Computed values

## CrOSe (C2/m)
r2SCAN results
bulk over shear modulus: 2.30
longitudinal sound speed: 5.71 km/s
transverse sound speed: 3.00 km/s
mean sound speed: 3.35 km/s
Debye temperature: 400 K
minimum lattice thermal conductivity: 1.0 W/(m K)

## Ni2Ge (P-1)
r2SCAN results
resistivity times mean free path along worst axis: 21.5 ×10⁻¹⁶ Ω m²